{"formula": "reaction Rh(CH2CHCHCH2)(Cp)* → Rh(CH2CHCCH2)(Cp)* + H* on Rh(111) precovered with 1.9 (Cp) per nm²", "case": "periodic surface cell of 1.57 square nanometres", "xc": "r²SCAN+rVV10//rev-vdW-DF2", "remark": "the same calculation in rev-vdW-DF2 missed its lab check on clean surfaces' barriers; DFT didn't follow the whole path; the slab's lower magnetic state isn't used", "transition-state level on the energy profile, with the gas-phase reactant as zero [eV]": -1.45}
{"formula": "HfZrO₄", "sg": "No. 7", "case": "(La_{Zr}–Sc_{Hf}) defect complex, polar orthorhombic phase, Hf and Zr in alternate (001) planes, charge -1, spin 1/2, about C1 symmetry, nucleus: Hf with 7 O at 2.03 to 2.26 Å, 3.98 Å from the atom with the most spin", "xc": "PBEsol on HSE06 geometries", "remark": "this charge is never the stable one", "spin-up minus spin-down electron count in the atom's Voronoi cell [electrons]": 0.008}